DFT results

When Al₂CdGeN₄ (space group Pmn2₁) is calculated with r2SCAN+rVV10, the net spin moment is 0.00 Bohr magnetons per atom. We ran r2SCAN+rVV10 on Ga₉In₃O₁₇ (space group P6₃/mmc) and found that its net spin moment is 0.00 Bohr magnetons per atom. When O₆Pt₂Sn (space group Pm) is calculated with HSE06, the net spin moment is 0.00 Bohr magnetons per atom. When BaTiSi2O7 (space group P4bm) is calculated with r2SCAN, the net spin moment is 0.00 Bohr magnetons per atom. When H₃NbNi (space group Cmcm) is calculated with r2SCAN, the net spin moment is 0.00 Bohr magnetons per atom. When C₂F₂O₂Ru (space group Cmce) is calculated with optB86b-vdW, the net spin moment is 0.00 Bohr magnetons per atom. We ran HSE06 on diamond cubic Si (space group Fd-3m) and found that its net spin moment is 0.00 Bohr magnetons per atom. We ran r2SCAN on L21 Au₂InLa and found that its net spin moment is 0.00 Bohr magnetons per atom. We ran r2SCAN on Mo₂NaO₄ (space group P1̄) and found that its net spin moment is 0.00 Bohr magnetons per atom. When O₂SnZn (space group Pmn2₁) is calculated with r2SCAN+rVV10, the net spin moment is 0.00 Bohr magnetons per atom. We ran r2SCAN on FeWO4 (space group P2/c) and found that its net spin moment is 0.67 Bohr magnetons per atom. When CuCrO2 (space group R-3m) is calculated with r2SCAN, the net spin moment is 0.00 Bohr magnetons per atom.